compound  symmetry  system  functional  computed band gap [eV]
TiCo6Ge3Si3  P3m1, trigonal  -3% biaxial strain in the (0001) plane  PBEsol  0.00
tetragonal scheelite bismuth vanadate  I41/a, tetragonal  -0.75% uniaxial strain along [110]  PBE  2.08